At the DFT-HSE06 level, the (100) facet of Ca2Pb (dicalcium plumbide) (space group Pnma) (7.4 Å film) shows an electron affinity (EA) of 2.6 eV.